DFT results

[HSEsol] Ti₂Mo₅Co (Pmmm), +3% uniaxial strain along [100]: theoretical Eg = 0.00 eV
[r2SCAN] Mn2NbB4 (Immm): total magnetic moment per atom = 0.63 μB per atom
[SevenNet-0 (machine-learned potential)] YScCO (R-3m): shear modulus (VRH average) = 56.10 GPa, E_Hill = 148.3 GPa, C11 = 223.7 GPa, C12 = 100.6 GPa, C13 = 96.67 GPa, C33 = 210.7 GPa
[rVV10] CoC₄N₂H₄I₂ (Cmmm): average volume per atom = 13.8 Å³ per atom
[TASK] In₂Al₄P₅Sb (P3m1), +1.5% biaxial strain in the (10-10) plane: theoretical Eg = 0.93 eV
[HSE06] ZrNbSi₂Bi₂ (P4mm) (remark: doubtful): electronic density of states near the Fermi level (within about 0.2 eV) = 0.232 states/eV per atom
[PBEsol] Hf₃AlN₂ (Immm): ΔHf = -0.98 eV atom⁻¹
[r²SCAN+rVV10] MoVSeTe₃ (P3m1): total magnetic moment per atom = 0.17 μB per atom
[LAK] Pt₅Ru (Cmmm): electronic density of states near the Fermi level (within about 0.2 eV) = 1.474 states/eV per atom
[N12] SrCuSe2 (Cmcm): electronic density of states near the Fermi level (within about 0.2 eV) = 0.153 states/eV per atom
[MN15-L] C₆H₁₄Cl₂N₂O₂Zn (P-1), at 6 GPa: theoretical smallest valence-to-conduction band gap at the same k-point = 4.532 eV
[r2SCAN] CaK₂Se₂ (P-3m1), +1.6% biaxial strain in the (10-10) plane, other dimensions held: energy difference ΔE with respect to the unstrained lattice = 2.262 meV per atom, average of the two in-plane principal stresses (tension taken as positive) = 0.766 GPa